Compound, Space group, System, Method, Remark, Result
monoclinic zirconia, No. 14, "C_O-Hf_Zr complex, charge state +4, 3-fold coordinated O site, C1 symmetry", PBEsol at r2SCAN's lattice, the structure may be metastable in r2SCAN, average distance between the defect C atom and 2 neighboring O atoms 1.316 Å
HZO (HfZrO₄), No. 7, "C_O-La_Hf complex, polar o-phase, alternating Hf/Zr (001) layers, q = +1, 4-coordinate O site, defect point group C1", r2SCAN, -, average distance between the defect C atom and 2 neighboring O atoms 1.492 Å; net spin magnetic moment 0 Bohr magnetons